Formula & System & Theory & Remark & Phosphorus 2p3/2 core-electron binding energy shift (ΔCEBE) from P bonded to 3 H in gaseous PH$_3$ [eV] & Initial-state contribution to the P 2p3/2 core-level shift relative to P bonded to 3 H in gas-phase PH$_3$ [eV] & Final-state contribution to the P 2p3/2 core-level shift relative to P bonded to 3 H in gas-phase PH$_3$ [eV] \\
\hline
amorphous HfO$_2$ with 6.7 F atoms/nm² & P atom (bonded to 3 H, and to Hf of the surface) of intact adsorbed PH3, areal coverage of 0.84 per square nanometer & r2SCAN ΔSCF on r2SCAN+rVV10 geometries & not checked against measurements; one small patch, and a learned potential made the glass; the surface is metastable, as it has a lower form; a bond of the surface opens & 0.24 & 1.59 & -1.35 \\